compound & symmetry & system & method & result \\
\hline
KCdIn6 & P4/mmm & - & r2SCAN & Re(ε) at 633 nm -7.3; absorptive part ε$_2$ of the complex permittivity for 633 nm light 18 \\
As$_2$Cu$_2$O$_4$Te$_2$Y & C2/m & - & r2SCAN & mean atoms-in-molecules (AIM) basin volume for Y 12.4 Å3; mean atoms-in-molecules (AIM) basin volume for Cu 14.2 Å3; mean atoms-in-molecules (AIM) basin volume for As 17.4 Å3; mean atoms-in-molecules (AIM) basin volume for O 14.2 Å3; mean atoms-in-molecules (AIM) basin volume for Te 32.5 Å3 \\
Na3Hg2 & P42/mnm & - & r2SCAN & Hg 5d projected DOS at the Fermi level (states/eV per Hg atom) 0.006 \\
Sb$_2$ScY & P4/mmm & - & r²SCAN+rVV10 & ε″ (interband, 0.5 eV) 3.6; ε″ (interband, 0.75 eV) 1.7; ε″ (interband, 1 eV) 14; ε″ (interband, 1.25 eV) 17; ε″ (interband, 1.5 eV) 16; ε″ (interband, 2 eV) 14 \\
AgOF2 & C2 & - & r²SCAN+rVV10 & m*$_h$,b 9.0 m_e \\
C$_{20}$H$_{12}$MnN$_2$O$_4$ & C2/c & - & r²SCAN+rVV10 & magnitude of e²qQ/h at the Mn site 14.2 MHz; highest NQR transition frequency for Mn 4.23 MHz \\
C$_6$CrCs$_2$LiN$_6$ & Fm$\bar{3}$m & - & r2SCAN & N 2p electron count per atom (filled states) 3.6; band center ε_2p − E$_{VBM}$ of occupied N states -2.39 eV \\
CdHfO$_8$P$_2$ & C2/m & - & r²SCAN shifted to the HSE06 gap & optical absorption edge at 1 μm⁻¹ (direct transitions only) 6.32 eV; calculated optical absorption onset relative to E$_g$ 0.71 eV; optical absorption edge at 10 μm⁻¹ (direct transitions only) 6.96 eV; optical absorption coefficient for vertical transitions at a wavelength of 589 nm 0.00 per μm; photovoltaic efficiency limit of a 0.5 μm film from direct optical transitions 0.0 % \\
Ba3La3MgSe8 & R-3m & - & r²SCAN+rVV10 & unscreened plasma energy of the conduction electrons 2.05 eV; energy of the lowest plasmon mode 0.88 eV; above-plasmon transparency window width 1.86 eV; fraction of incident sunlight absorbed by an opaque specimen 80 %; visible light transmittance of a 10 nm film 90 %; bandwidth of hyperbolic dispersion 0.00 eV \\
(NH$_4$)$_2$Ni(H$_2$P$_2$O$_7$)$_2$·2H$_2$O & P$\bar{1}$ & - & r²SCAN+U+rVV10 shifted to the HSE06 gap & 589 nm refractive index along an indicatrix axis inclined at 40° to a 1.54; principal refractive index at 589 nm (45° from b) 1.56; n(589 nm) at 19° from c 1.59 \\
F$_{19}$Fe$_{10}$O & P1 & 57Fe Mössbauer spectrum & r2SCAN & ⟨δ⟩ relative to α-Fe 1.18 mm/s \\
AsF3 & Pna21 & - & r²SCAN+rVV10 & elastic shear modulus 6.9 GPa; Young modulus 18.0 GPa; Poisson's coefficient ν 0.31; crystallographic density D$_x$ 3.65 g/cc; bulk modulus (K) 15.5 GPa; universal elastic anisotropy (A$_U$) 1.3 \\
Bi$_6$Cl$_3$FO$_7$ & Pnma & - & r²SCAN + spin-orbit coupling & valence-band spin splitting Δ$_v$ 0.00 meV; α (VB spin splitting) 0.00 eV Å; conduction-band spin splitting 0.00 meV; conduction-band spin-splitting constant α 0.00 eV Å \\
In$_2$MnO$_6$Ti & R3 & - & r²SCAN+U & elastic shear modulus 63.6 GPa; Young modulus 169 GPa; Poisson's coefficient ν 0.33; crystallographic density D$_x$ 6.01 g/cc; bulk modulus (K) 164 GPa; universal elastic anisotropy (A$_U$) 0.40 \\
BiNb$_3$O$_9$ & P2$_1$/m & - & r2SCAN & 11 component of the elastic stiffness tensor in Voigt notation 239 GPa; 12 component of the elastic stiffness tensor in Voigt notation 49.5 GPa; 13 component of the elastic stiffness tensor in Voigt notation 103 GPa; 22 component of the elastic stiffness tensor in Voigt notation 295 GPa; 23 component of the elastic stiffness tensor in Voigt notation 22.9 GPa; 33 component of the elastic stiffness tensor in Voigt notation 189 GPa \\
AsCuGeHf & P4/nmm & - & r2SCAN & mean imaginary dielectric constant ε₂ due to interband transitions at wavelengths of 800 to 2500 nm 30 \\
AlZr4Se8 & F-43m & - & r2SCAN & Al 3p electron count per atom (filled states) 1.6; Zr 4d electron count per atom (filled states) 2.8; Se 4p electron count per atom (filled states) 4.6; occupied Se 4p band center relative to the Fermi level -3.73 eV \\
Cu$_2$Sb$_2$Sr & P4/nmm & - & r2SCAN & cell volume per atom 22.4 Å^3/atom \\
Pb2CeMnO6 & C2/m & - & HSE06 & maximum absolute site-projected moment within Mn spheres 2.64 μ_B \\
Br$_6$HgNpRb$_2$ & R3 & - & r²SCAN+U & ΔE$_{hull}$ 120 meV per atom; crystallographic density D$_x$ 3.98 g/cc \\
Ba$_3$Ga$_2$Sr$_2$ & C2/m & - & r2SCAN & ΔH$_f$ -0.25 eV/atom \\
C$_2$Hf$_4$Ni & Cmcm & - & r2SCAN & colour parameter L* 73; a* coordinate in CIELAB color space -1; CIE b* 7; chroma C* 7 \\
AuGaTe$_2$ & Ibam & - & r²SCAN+rVV10 & d$_{NN}$(Au–Te) 2.60 Å; d$_{NN}$(Ga–Te) 2.65 Å \\
CaCu$_2$F$_8$Ga & C2/m & - & r²SCAN+U & F 2p electron count per atom (filled states) 5.7; occupied F 2p band center relative to the Fermi level -5.88 eV \\
Ni$_2$Sc$_3$ & R$\bar{3}$ & - & r2SCAN & ΔH$_f$ -0.35 eV/atom \\
GaIr$_4$La$_2$Sb$_3$ & P$\bar{4}$m2 & - & r2SCAN & volume-normalised absorption cross-section of a small spherical particle in water over 400–700 nm 15 μm²/μm³; volume-normalised absorption cross-section of a small spherical particle in water over 700–1350 nm 7.0 μm²/μm³ \\
Cu2NiSi & I-4m2 & - & r2SCAN & volume-normalised absorption cross-section of a small spherical particle in water over 400–700 nm 21 μm²/μm³; volume-normalised absorption cross-section of a small spherical particle in water over 700–1350 nm 6.5 μm²/μm³ \\
LaNi4P12 & Im-3 & - & r2SCAN & elastic shear modulus 77.8 GPa; Young modulus 194 GPa; Poisson's coefficient ν 0.24; crystallographic density D$_x$ 4.99 g/cc; bulk modulus (K) 126 GPa; universal elastic anisotropy (A$_U$) 0.00 \\
CoGeSe & P21 & - & r²SCAN shifted to the HSE06 gap & calculated optical absorption onset relative to E$_g$ 0.05 eV; optical absorption edge at 10 μm⁻¹ (direct transitions only) 1.12 eV; optical absorption coefficient for vertical transitions at a wavelength of 589 nm 40 per μm; photovoltaic efficiency limit of a 0.5 μm film from direct optical transitions 25.7 % \\
BaPd4In2Sn & R-3m & - & r2SCAN & ε″ (interband, 0.5 eV) 60; ε″ (interband, 0.75 eV) 27; ε″ (interband, 1 eV) 20; ε″ (interband, 1.25 eV) 18; ε″ (interband, 1.5 eV) 13; ε″ (interband, 2 eV) 9.0 \\
BeIr$_2$Ti & Fm$\bar{3}$m & - & r2SCAN & cell volume per atom 13.0 Å^3/atom \\
Ba$_3$Mg$_7$Pt$_4$ & C2/m & - & r2SCAN & ε″ (interband, 3 eV) 7.3; ε″ (interband, 5 eV) 3.5 \\